When Y$_2$RhIr$_3$Si$_4$ (space group P$\bar{4}$m2) is calculated with r2SCAN meta-GGA, the elastic constant (C11) is 322 GPa, the elastic constant (C12) is 144 GPa, the elastic constant (C13) is 102 GPa, the elastic constant (C33) is 303 GPa, the elastic constant (C44) is 106 GPa and the elastic constant (C66) is 150 GPa. When ordered ZnSn$_{0.5}$Ge$_{0.5}$N$_2$ (space group I$\bar{4}$) is calculated with r2SCAN meta-GGA, the elastic constant (C16) is -1.2 GPa. When Ti$_3$Pd$_2$Pt$_3$ (space group Immm) is calculated with r2SCAN meta-GGA, the elastic constant (C44) is 49.0 GPa, the elastic constant (C55) is 98.8 GPa and the elastic constant (C66) is 105 GPa. We ran r2SCAN meta-GGA on Ti$_4$CrGa$_3$ (space group I4/mmm) and found that its elastic constant (C11) is 240 GPa, its elastic constant (C12) is 53.2 GPa, its elastic constant (C13) is 133 GPa, its elastic constant (C33) is 160 GPa, its elastic constant (C44) is 91.0 GPa and its elastic constant (C66) is 11.9 GPa. We ran r2SCAN meta-GGA on GeNb$_2$O$_6$ (space group R3) and found that its elastic constant (C11) is 162 GPa, its elastic constant (C12) is 71.6 GPa, its elastic constant (C13) is 7.8 GPa, its elastic constant (C33) is 114 GPa, its elastic constant (C44) is 38.9 GPa and its elastic constant (C14) is 2.3 GPa. When SrMg$_2$MnSe$_4$ (space group Cmcm) is calculated with r2SCAN meta-GGA (remark: elastically unstable), the elastic constant (C11) is 105 GPa, the elastic constant (C12) is 34.4 GPa, the elastic constant (C13) is 35.2 GPa, the elastic constant (C22) is 96.6 GPa, the elastic constant (C23) is 28.0 GPa and the elastic constant (C33) is 69.9 GPa. We ran r2SCAN meta-GGA on TaCo$_2$B$_4$ (space group Immm) and found that its elastic constant (C11) is 598 GPa, its elastic constant (C12) is 177 GPa, its elastic constant (C13) is 160 GPa, its elastic constant (C22) is 543 GPa, its elastic constant (C23) is 172 GPa and its elastic constant (C33) is 669 GPa. We ran r2SCAN meta-GGA on CaTiF6 (space group Fm-3m) and found that its elastic constant (C11) is 168 GPa, its elastic constant (C12) is 11.7 GPa and its elastic constant (C44) is 9.5 GPa.